Calculated properties

TiVN [P4/mmm] by HISS -> density of states within about 0.2 eV of the Fermi energy 0.503 states/eV per atom, mean Fermi velocity ⟨vF⟩ 4.244 10⁵ m/s
Sc2HfRu3Si3 [Amm2] by mBEEF -> density of states within about 0.2 eV of the Fermi energy 0.330 states/eV per atom
Zr3IrCuNiAl3 [P-6] by r2SCAN -> density of states within about 0.2 eV of the Fermi energy 0.323 states/eV per atom
SnIn2Se2Te2 [R3m] by rVV10 -> density of states within about 0.2 eV of the Fermi energy 0.259 states/eV per atom
Y3Ru2Au [P4/mmm], -1.5% uniaxial strain along [100] by r2SCAN -> density of states within about 0.2 eV of the Fermi energy 0.480 states/eV per atom, strain-induced change in total energy 1.778 meV/atom, σ_uniaxial (tensile > 0) -2.004 GPa
Ta2NbWRu2 [Cmmm], pressure: 5 GPa by HSE06 -> density of states within about 0.2 eV of the Fermi energy 0.372 states/eV per atom
Ta2TiC3 [Immm] by rev-vdW-DF2 -> density of states within about 0.2 eV of the Fermi energy 0.309 states/eV per atom
AgCuAl4 [R-3m] by r²SCAN+rVV10 -> density of states within about 0.2 eV of the Fermi energy 0.270 states/eV per atom
ScAgCuGa [F-43m] by vdW-DF-cx -> density of states within about 0.2 eV of the Fermi energy 0.358 states/eV per atom, mean Fermi velocity ⟨vF⟩ 6.111 10⁵ m/s
CuNiP [F-43m] by SOGGA -> density of states within about 0.2 eV of the Fermi energy 0.552 states/eV per atom, mean Fermi velocity ⟨vF⟩ 6.644 10⁵ m/s, Hill-averaged shear modulus GH 63.54 GPa, E_VRH 170.3 GPa, c11 248.2 GPa, c12 142.5 GPa
Au3ZnAl2 [P4/mmm], lattice parameters set to Ni3ZnAl2 values by PBEsol -> density of states within about 0.2 eV of the Fermi energy 0.186 states/eV per atom, direction-averaged Drude plasma frequency 8.190 eV, in-plane Drude plasma frequency 8.288 eV, bare c-axis plasma frequency ωp,c 7.989 eV, product of resistivity and electron mean free path, averaged over directions 9.516 10⁻¹⁶ Ω m², product of resistivity and electron mean free path in the ab plane 9.403 10⁻¹⁶ Ω m²
Ba2ScZrO6 [Fm-3m] by TM -> density of states within about 0.2 eV of the Fermi energy 0.702 states/eV per atom
Ta3NbW2 [P4/mmm] by r²SCAN+rVV10 -> density of states within about 0.2 eV of the Fermi energy 0.922 states/eV per atom
Sc4SnN2S [P-6m2] by vdW-DF2 -> density of states within about 0.2 eV of the Fermi energy 0.402 states/eV per atom
TaTiZnGa [I-4m2], lattice parameters set to ZrTiZnGa values by r2SCAN -> density of states within about 0.2 eV of the Fermi energy 0.589 states/eV per atom, mean Fermi velocity ⟨vF⟩ 4.268 10⁵ m/s, direction-averaged Drude plasma frequency 4.356 eV, in-plane Drude plasma frequency 4.941 eV, bare c-axis plasma frequency ωp,c 2.843 eV, product of resistivity and electron mean free path, averaged over directions 12.18 10⁻¹⁶ Ω m²
IrRh2Zn [I-4m2] by HSE06 -> density of states within about 0.2 eV of the Fermi energy 0.497 states/eV per atom, mean Fermi velocity ⟨vF⟩ 4.734 10⁵ m/s